DFT results

Q: What does r2SCAN give for a neutral Au-site vacancy (VAu) (11-fold site) in Au₄AgCu₂ (Pbam, #55) (28-atom cell)?
A: The mean outward shift of the defect site's first shell of neighbours is -0.192 Å and the largest shift of a host atom is 0.807 Å.

Q: What does PBEsol give for a neutral Ni vacancy (site 2 of 5) in Fe4CoNi11 (C2/m) (48-atom cell)?
A: The mean outward shift of the defect site's first shell of neighbours is -0.026 Å and the largest shift of a host atom is 0.067 Å.

Task: estimate the HSE06 result for a neutral O-site vacancy (VO) (site 3 of 3) in La₂YLuO₆ (P2₁/c, #14) (40-atom cell).
Answer: mean outward shift of the defect site's first shell of neighbours 0.058 Å and largest shift of a host atom 0.111 Å

Task: estimate the r2SCAN result for a neutral W-on-Al antisite (WAl) (site 1 of 6) in TiNbW₂Al₁₂ (Pmmm, #47) (32-atom cell).
Answer: mean outward shift of the defect site's first shell of neighbours -0.008 Å and largest shift of a host atom 0.023 Å

Task: estimate the r2SCAN result for a neutral Ca-site vacancy (VCa) in ordered Ba₁.₅Ca₀.₅Mg (P4/mmm, #123) (24-atom cell).
Answer: mean outward shift of the defect site's first shell of neighbours -0.025 Å and largest shift of a host atom 0.055 Å

Q: What does r2SCAN give for a neutral Sc vacancy (site 1 of 5) in Sc7AlN8 (P2/m) (32-atom cell)?
A: The mean outward shift of the defect site's first shell of neighbours is 0.133 Å and the largest shift of a host atom is 0.167 Å.

Q: What does r2SCAN give for a neutral In-site vacancy (VIn) in In₂BiTe (R-3m, #166) (28-atom cell)?
A: The mean outward shift of the defect site's first shell of neighbours is -0.210 Å and the largest shift of a host atom is 0.506 Å.

Q: What does r2SCAN give for a neutral Sn-site vacancy (VSn) (site 1 of 3) in AuCu₂Sn₃ (P-3m1, #164) (36-atom cell)?
A: The mean outward shift of the defect site's first shell of neighbours is 0.037 Å and the largest shift of a host atom is 0.084 Å.

Task: estimate the HSE06 result for a neutral O-site vacancy (VO) (site 2 of 2) in ZnC₄H₄O₄ (C2, #5) (52-atom cell).
Answer: mean outward shift of the defect site's first shell of neighbours -0.258 Å and largest shift of a host atom 0.630 Å

Q: What does r2SCAN give for a neutral F-site vacancy (VF) in CsFeGaF₆ (P312, #149) (27-atom cell)?
A: The mean outward shift of the defect site's first shell of neighbours is -0.143 Å and the largest shift of a host atom is 1.259 Å.

Q: What does r2SCAN give for a neutral Se-site vacancy (VSe) (site 2 of 2) in PbSnSSe (Cm, #8) (36-atom cell)?
A: The mean outward shift of the defect site's first shell of neighbours is -0.134 Å and the largest shift of a host atom is 0.710 Å.

Q: What does r2SCAN give for a neutral Ta-on-Ir antisite (TaIr) in Ta₂NbIr (P4₂/mmc, #131) (32-atom cell)?
A: The mean outward shift of the defect site's first shell of neighbours is 0.012 Å and the largest shift of a host atom is 0.021 Å.

Q: What does r2SCAN give for a neutral B-site vacancy (VB) in Co₅B₂Si (Fmmm, #69) (32-atom cell)?
A: The mean outward shift of the defect site's first shell of neighbours is 0.007 Å and the largest shift of a host atom is 0.049 Å.

Q: What does r2SCAN give for a neutral Zr-site vacancy (VZr) (site 1 of 2) in YZr₃N₄ (Cmmm, #65) (32-atom cell)?
A: The mean outward shift of the defect site's first shell of neighbours is 0.108 Å and the largest shift of a host atom is 0.135 Å.

Task: estimate the r2SCAN result for a neutral Mn-site vacancy (VMn) (site 1 of 2) in MgMn₂P₂O₈F₂ (P-1, #2) (30-atom cell).
Answer: mean outward shift of the defect site's first shell of neighbours 0.208 Å and largest shift of a host atom 0.403 Å

Task: estimate the r2SCAN result for a neutral Cd vacancy (site 1 of 4) in Cd2ZnS2Te (P3m1) (36-atom cell).
Answer: mean outward shift of the defect site's first shell of neighbours -0.108 Å and largest shift of a host atom 0.291 Å

Task: estimate the r2SCAN+rVV10 result for a neutral Cl vacancy in CoCNO2H5Cl2 (C2/c) (48-atom cell).
Answer: mean outward shift of the defect site's first shell of neighbours 0.169 Å and largest shift of a host atom 0.419 Å

Q: What does r2SCAN give for a neutral Ti-on-Zr antisite in ZrTiZn4 (F-43m) (24-atom cell)?
A: The mean outward shift of the defect site's first shell of neighbours is -0.025 Å and the largest shift of a host atom is 0.038 Å.

Task: estimate the r2SCAN result for a neutral Si-site vacancy (VSi) in TaSi₂C₃ (I-4m2, #119) (30-atom cell).
Answer: mean outward shift of the defect site's first shell of neighbours 0.287 Å and largest shift of a host atom 0.406 Å

Q: What does r2SCAN give for a neutral Pt-site vacancy (VPt) (12-fold site) in Ba₂CaPt₇B₂ (C2/m, #12) (36-atom cell)?
A: The mean outward shift of the defect site's first shell of neighbours is 0.007 Å and the largest shift of a host atom is 0.057 Å.

Task: estimate the r2SCAN result for a neutral O-site vacancy (VO) (5-fold site) in K₃Mn₂O₈ (R-3m, #166) (26-atom cell).
Answer: mean outward shift of the defect site's first shell of neighbours 1.079 Å and largest shift of a host atom 1.080 Å

Q: What does r2SCAN give for a neutral Zn-on-Ti antisite (next to 4 Ga and 8 Ti) in Ti6ZnGa (P4/mmm) (32-atom cell)?
A: The mean outward shift of the defect site's first shell of neighbours is -0.017 Å and the largest shift of a host atom is 0.032 Å.

Task: estimate the r2SCAN result for a neutral Nb-site vacancy (VNb) (site 3 of 3) in ZrNb₃C₃ (R3m, #160) (28-atom cell).
Answer: mean outward shift of the defect site's first shell of neighbours 0.063 Å and largest shift of a host atom 0.136 Å

Task: estimate the r2SCAN result for a neutral Ti-site vacancy (VTi) in Ti₂NbMn₃ (P4/mmm, #123) (24-atom cell) (remark: doubtful).
Answer: mean outward shift of the defect site's first shell of neighbours -0.013 Å and largest shift of a host atom 0.049 Å

Q: What does r2SCAN give for a neutral Ru-site vacancy (VRu) in NbRuGe (P-6m2, #187) (36-atom cell)?
A: The mean outward shift of the defect site's first shell of neighbours is -0.142 Å and the largest shift of a host atom is 0.142 Å.

Task: estimate the r2SCAN result for a neutral La-site vacancy (VLa) in LaAg₃In₂ (P6₃/mmc, #194) (36-atom cell).
Answer: mean outward shift of the defect site's first shell of neighbours -0.106 Å and largest shift of a host atom 0.262 Å

Q: What does r2SCAN give for a neutral Ni-on-Ta antisite (NiTa) in Ta₂Pd₉Ni (P4/mmm, #123) (48-atom cell)?
A: The mean outward shift of the defect site's first shell of neighbours is 0.005 Å and the largest shift of a host atom is 0.060 Å.

Task: estimate the r2SCAN+D3(BJ) result for a neutral S-on-Se antisite (SSe) (next to 3 Mo) in NbMo₃S₄Se₄ (P-6m2, #187) (36-atom cell).
Answer: mean outward shift of the defect site's first shell of neighbours -0.038 Å and largest shift of a host atom 0.038 Å

Q: What does r2SCAN give for a neutral Pd vacancy in YPdGa2 (Cmcm) (32-atom cell)?
A: The mean outward shift of the defect site's first shell of neighbours is -0.029 Å and the largest shift of a host atom is 0.137 Å.

Q: What does r2SCAN give for a neutral Ca-site vacancy (VCa) (14-fold site) in Ca₅InSi₂ (Fmmm, #69) (32-atom cell)?
A: The mean outward shift of the defect site's first shell of neighbours is -0.059 Å and the largest shift of a host atom is 0.231 Å.

Task: estimate the r2SCAN result for a neutral Zr-site vacancy (VZr) (site 2 of 2) in MgZr₃Pd₁₂ (P4/mmm, #123) (32-atom cell).
Answer: mean outward shift of the defect site's first shell of neighbours -0.038 Å and largest shift of a host atom 0.167 Å

Q: What does PBEsol give for a neutral Np-site vacancy (VNp) in NpGe₃ (P4/mmm, #123) (32-atom cell)?
A: The mean outward shift of the defect site's first shell of neighbours is -0.119 Å and the largest shift of a host atom is 0.124 Å.